First-principles data

gaseous NbCl4(OSiMe3)⁻, doublet, anion of: tetrachloro(trimethylsiloxo)niobium by ωB97X-D3(BJ) -> largest Cl–Nb–O bond angle 120 degrees